cubic CoIrVZn in F-43m, no. 216 by r2SCAN → ε′(633 nm) 26, Im(ε) at 633 nm 40